Calculated properties

Calculations on Zr2I3Br3 (space group P-62m) (no spin) with HSEsol yield a cell volume per atom of 37.6 Å^3/atom. With r²SCAN+rVV10, we obtain for ordered In0.5Al0.5As (space group Pmc21) a cell volume per atom of 25.2 Å^3/atom. Calculations on Ba2TiTeO6 (space group P4mm) with HSE06 hybrid DFT yield a calculated energy gap of 3.29 eV. Calculations on CaNbO2N (space group Pmc21) with HSE06 hybrid DFT yield a formation enthalpy of -2.36 eV/atom. Calculations on K6Fe2Ge5As7 (space group Cm) with r2SCAN meta-GGA yield a maximum atomic magnetic moment μ_max of 3.06 Bohr magnetons, a net magnetization of 0.00 T and a lowest energy among non-FM spin configurations, referenced to FM of -197 meV per magnetic atom. With PBE0, we obtain for Ba4Mg3(CO3)6(C2O4) (space group C2) a magnetization M of 0.00 μ_B/atom. Calculations on Li5MgGe2 (space group Pmmn) with GGA-PBE yield a density of 2.38 g/cc, a ΔE vs. competing phases of 37 meV/atom, a cohesive energy of 2.44 eV/atom and a N(E_F) of 0.33 per eV per atom. With r2SCAN meta-GGA, we obtain for TiIrP (space group Pnma) a cell volume per atom of 13.8 Å^3/atom. In the lab, PbBi4Te7 (P-3m1) shows a band gap of 0.2 eV. With HSE06 hybrid DFT, we obtain for PbBi4Te7 (space group P-3m1) a calculated energy gap of 0.74 eV. Calculations on cubic perovskite lanthanum scandium oxide (space group Pm-3m) with r2SCAN meta-GGA yield a magnetization M of 0.00 μ_B/atom. With HSE06 hybrid DFT, we obtain for ReSeBr3 (space group C2/m) a calculated E_g^dir of 0.95 eV. Calculations on Sr2C2S (space group C2/m) with r2SCAN meta-GGA yield a magnetization M of 0.00 μ_B/atom. With DD-r²SCANH, we obtain for AlBS3 (space group P61) an excess of the smallest direct bandgap over the fundamental bandgap at the DD-r2SCANH level of 0.41 eV. With r²SCAN+rVV10, we obtain for KAg2VS4 (space group I-4) (without spin polarization) a cell volume per atom of 31.2 Å^3/atom. With r2SCAN meta-GGA, we obtain for Eu2HF3 (space group P-62m) a formation enthalpy of -3.22 eV/atom. Calculations on Ba2PdO2F2 (space group I4/mmm) with r2SCAN meta-GGA yield a shear modulus of 40 GPa and a modulus of elasticity in tension of 104 GPa.